DFT results

compound  theory  remark  dissociation energy at 0 K [eV]
gas-phase fragmentation of the InHCl₂⁻ anion to Cl⁻ and neutral InHCl  ωB97M-V//ωB97X-D3(BJ)  not checked against measurements  2.07
dissociation of gaseous TaBr₂⁺ into TaBr and Br⁺  ωB97M-V//ωB97X-D3(BJ)  not checked against measurements; includes a large, rough spin-orbit shift; a ground state's spin is unsure  8.33